| crystal | space group | system | theory | volume [Å3/atom] |
|---|---|---|---|---|
| Cu6CAs2 | P-31m | P = 10 GPa | DFT-HSE06 | 12.7 |
| BiZnPd5 | P4/mmm | - | DFT-PBEsol | 16.7 |